First-principles data

## monoclinic NbZr$_{2}$C (C2/m)
DFT-r2SCAN results
atomic volume: 17.4 Å³ per atom

## orthorhombic HgMgSe$_{2}$ (Pmn2$_{1}$)
DFT-r2SCAN results
electronic contribution to the dielectric constant from r2SCAN: 6.72

## monoclinic MnPbLi$_{4}$O$_{6}$ (C2/c)
r2SCAN+U results
formation energy: -1.90 eV per atom

## GeSi7 (P-43m)
r2SCAN's bands fitted to HSE06's (with spin-orbit coupling) results
band-gap energy of the bands employed, from HSE06 with spin-orbit coupling (SOC): 0.94 eV

## sinhalite (MgAlO$_{4}$B)
GW (G0W0 from r2SCAN) results
calculated electronic band gap: 8.05 eV

## cubic potassium tantalate, wavelength: 589
DFT-HSE06 results
n(589 nm, HSE06): 2.11
Δn at 589 nm (HSE06 bands): 0.000

## I-copper tungsten selenide
an optimally tuned hybrid (PBE-based, with a spin-orbit correction) results
calculated E$_{g}$,dir − E$_{g}$,fund (OT hybrid functional): 0.25 eV

## triclinic BGGSe (P1)
r2SCANh results
optical permittivity ε$_{opt}$: 6.07
wavenumber of the lowest optical phonon at the Γ point: 45 cm⁻¹
highest zone-centre phonon wavenumber with the longitudinal-optical (LO) correction: 307 cm⁻¹

## orthorhombic In$_{5}$Mg$_{6}$Sr$_{3}$ (Immm)
DFT-r2SCAN results
atomic volume: 27.4 Å³ per atom

## orthorhombic NiMgGe (Pnma)
DFT-r2SCAN results
average interband ε$_{2}$ from 800 to 2500 nm: 38.3
mean absorption cross section per unit volume of a small sphere in water at wavelengths from 700 to 1350 nm: 4.9 μm² per μm³
mean absorption cross section per unit volume of a small sphere in water at wavelengths from 400 to 700 nm: 20.4 μm² per μm³

## (001)-oriented tetragonal La4310 surface (I4/mmm)
DFT-r2SCAN results
surface energy per unit area: 1.09 J/m^2

## LaPtBr (P-3m1)
DFT-r2SCAN results
formation energy: -1.70 eV per atom